Computed values

When an In atom (bonded to 6 O; 2.71 Å from the defect) at interstitial H (charge -1; as H on metal; nearest metals Ga at 1.6 Å, Ga at 2.6 Å, In at 2.7 Å, Zn at 2.9 Å and Ga at 3.0 Å) in am-InGaZnO4 is calculated with DFT-r2SCAN (remark: not checked against measurements; a learned potential made the glass; usually not the lowest form at this charge; without the cell's charged background, about 0.2 eV higher per unit of positive charge; with the core hole its sign may differ), the In 1s binding energy shift in the initial-state approximation, relative to the In mean in the pristine film is -0.24 eV and the defect-induced initial-state shift in the In 1s binding energy of the same atom is 0.06 eV.